At the DFT-r2SCAN level, the Rh-Sn compound RhSn2 in #140 (biaxially strained by +1% in the (110) plane) shows a strain normal to the (110) plane of -0.781 %. According to rVV10, C25H23NSe in #5 has an energy of formation of -0.1 eV/atom. At the optB88-vdW level, the La-Zn-Ag compound La2Zn3Ag5 in #5 shows a density of states within about 0.2 eV of the Fermi level of 0.629 states/eV per atom. According to DFT-PBEsol, strontium copper oxide (SrCu2O2) in #141 (biaxially strained by +0.5% in the (110) plane) has a volume of 14 Å³/atom. According to DFT-HSE06, BaRu2GeP in #107 has an energy of formation of -0.8 eV/atom. According to BLYP, Mn2IrO4 in Imma (Imma order with 62% unlike pairs) (remark: not the ground state) has a net moment of 1.0 μB/atom. According to rev-vdW-DF2, the Ba-Pd-Ga compound BaPdGa in #14 has a calculated band gap of 0.0 eV. According to DFT (LDA), the Mo-Fe compound Mo3Fe2 in #123 has a net moment of 0.7 μB/atom. At the DFT-r2SCAN level, the Co-Cu-Au compound Co2Cu3Au3 in #10 shows a density of 13.34 g/cm³, a mean distance to the nearest neighbour of 2.622 Å, a lattice constant a of 4.485 Å, a lattice constant b of 2.761 Å, a lattice constant c of 9.131 Å and a β of the conventional cell of 97.90 °. According to DFT-PBEsol, the Rh-Ag-Cu compound Rh6AgCu in #12 has a density of states within about 0.2 eV of the Fermi level of 1.255 states/eV per atom. At the r2SCAN+D3(BJ) level, CH3F2NOS in #2 shows a lowest optical phonon at the zone centre (negative if imaginary) of 37.48 cm⁻¹. At the TM level, NbMo2Se4Te2 in #156 shows a density of states within about 0.2 eV of the Fermi level of 0.471 states/eV per atom. According to mBEEF, Hf4MoSi3C8 in #156 has a volume of 13 Å³/atom. At the DFT-HSE06 level, FeCo2Rh in I-4m2 (remark: doubtful: it relaxed to a cell whose proportions differ from the given one's by over 8%) shows a density of states within about 0.2 eV of the Fermi level of 0.371 states/eV per atom, a spin polarisation near the Fermi level of -48.12 % and a largest spin moment on one atom of 3.473 μB. According to DFT-PBEsol, CrCo3Te4 in P-43m has an energy of formation of 0.0 eV/atom. At the WC level, zirconium gold sulfide (ZrAu3S4) in #215 shows a calculated band gap of 0.0 eV. According to MACE-MPA-0 (machine-learned potential), the Mn-Ta compound Mn2Ta5 in #139 has an energy of formation of 0.0 eV/atom. At the MACE-MPA-0 (machine-learned potential) level, barium iridium zinc oxide (Ba2IrZnO6) in #225 shows a volume of 14 Å³/atom. According to SevenNet-0 (machine-learned potential), MgSnSi2O7 in #5 has a volume of 12 Å³/atom. At the PET-OMat-S (machine-learned potential) level, TiCo6Ge6 in P6/mmm shows an energy of formation of -0.3 eV/atom. At the DFT (LDA) level, zinc copper tin oxide (ZnCuSn2O6) in #146 shows a net moment of 0.1 μB/atom. According to r2SCAN+D3(BJ), C4F12O5Sb2 in #15 (under 2 GPa) has a lattice constant a of 12.07 Å, a lattice constant b of 13.15 Å, a lattice constant c of 8.581 Å, a density of 3.514 g/cm³, a mean distance to the nearest neighbour of 1.518 Å and a shortest distance from C to its first shell of neighbours of 1.252 Å. According to r2SCAN+rVV10, VZr4S6Se4 in #156 has a net moment of 0.1 μB/atom. According to DFT-PBEsol, the Mn-Ni-Ga compound MnNi6Ga in #123 has a net moment of 0.6 μB/atom.